DFT results

Bi substituting for Zr (BiZr) (8-fold site) in Mn5Si3-type Zr5Si3 (1 in 20) was studied in GGA-PBEsol, where its density of electronic states g(E) within roughly 0.4 eV on either side of the Fermi level equals 0.578 states/eV per atom.

Within GGA-PBEsol, Ag substituting for Cu (AgCu) (next to 4 Cu, 4 Mg and 4 Pd) in orthorhombic Mg2Pd3Cu3 (space group Pmmm) (1 in 12) is found to have a density of electronic states g(E) within roughly 0.4 eV on either side of the Fermi level of 0.253 states/eV per atom.

Within HSE, orthorhombic VMo2NbO8 (space group Cmmm) (remark: not the ground state) is found to have a density of electronic states g(E) within roughly 0.4 eV on either side of the Fermi level of 0.124 states/eV per atom, a spin polarisation near the Fermi level of -4.44 % and a maximum spin magnetic moment on a single atom of 1.496 μB.

Within r²SCAN, Ta substituting for Nb (next to 12 Co, 1 Nb and 3 Pt) in Nb3Co8Pt (space group P3m1) (1 in 9) (remark: not the ground state) is found to have a density of electronic states g(E) within roughly 0.4 eV on either side of the Fermi level of 1.078 states/eV per atom, a spin polarisation near the Fermi level of -30.02 %, a net spin magnetization integrated over the cell of 40.91 μB and a maximum spin magnetic moment on a single atom of 1.825 μB.

Fe substituting for Ni (FeNi) (8-fold site) in hexagonal Ni5Si3 (space group P6_3/mcm) (1 in 20) was studied in GGA-PBEsol, where its density of electronic states g(E) within roughly 0.4 eV on either side of the Fermi level equals 0.389 states/eV per atom.

Within HSE, S substituting for O (site 1 of 2) in Ba2CaRuO6 (space group I4/m) (16.7% S) (remark: not the ground state) is found to have a density of electronic states g(E) within roughly 0.4 eV on either side of the Fermi level of 0.072 states/eV per atom, a spin polarisation near the Fermi level of -15.02 %, a net spin magnetization integrated over the cell of 2 μB and a maximum spin magnetic moment on a single atom of 1.078 μB.

Within MS0, neutral antisite Sb on the As sublattice (SbAs) in triclinic Y6As2SbBi3 (space group P-1) (36-atom cell) is found to have a density of electronic states g(E) within roughly 0.4 eV on either side of the Fermi level of 0.155 states/eV per atom.

Within r2SCAN+SOC, Y2Pd4GaSn3 (space group C222) is found to have a density of electronic states g(E) within roughly 0.4 eV on either side of the Fermi level of 0.474 states/eV per atom.